Computed values

1. alpha-Ti [P63/mmc], at 10 GPa: GGA-PBEsol Debye temperature ΘD from the average sound velocity 402.3 K; vs expt.: Ti (α, A3, P63/mmc) at ambient pressure: Debye temperature = 415 K
2. silver bismuth sulphide (AgBiS2) [R-3m, #166]: GGA-PBEsol Debye temperature ΘD from the average sound velocity 202.6 K
3. AlZrC2 [R-3m, #166]: r²SCAN Debye temperature ΘD from the average sound velocity 587.7 K
4. ordered Cs0.5Na0.5I [P4/mmm, #123]: GGA-PBEsol Debye temperature ΘD from the average sound velocity 111.7 K